{"formula": "FeNi4S4", "sg": "P4mm", "xc": "r2SCAN", "net magnetization [μB/atom]": 0.00}
{"formula": "HfK2Te3", "sg": "C2/m", "xc": "r2SCAN", "B0 [GPa]": 26}